1. hydroxylated (101) face of α-cristobalite SiO2 with 4.9 OH nm⁻² present as single silanols, band of the Si-O stretch of OH bonded to Si (mixed with the motion of the slab's own bonds; the higher in wavenumber of 2 such; 2 modes per cell) at the reacting site after the step O-SiMe3* + HfCl4 → O-HfCl3* + SiMe3Cl (earlier: SiMe3(NMe2) binds at O-H and loses NMe2 as HNMe2), A_cell = 1.6 nm²: DFT-PBEsol (remark: not checked against measurements; the product may have lower forms) out-of-plane IR intensity per cell 4.6 km/mol
2. amorphous InGaZnO4 with 6.9 OH per nm², band of the bend of OH bonded to two Zn (one mode per cell) at the reacting site before the step O-H* + WF6 → O-WF5* + HF, 1.2 nm² cell: DFT-PBEsol (remark: not checked against measurements; one small patch, and a learned potential made the glass) out-of-plane IR intensity per cell 0.6 km/mol